orthorhombic aluminum niobate (AlNbO4) in Cmmm, orthorhombic, (010) surface, 13.2 Å film | DFT (PBE) | ionization energy: 7.0 eV
monoclinic Li2TaNbO6 in C2, monoclinic | MACE-MPA-0 (machine-learned potential) | highest zone-centre vibration of the computed cell: 724.6 cm⁻¹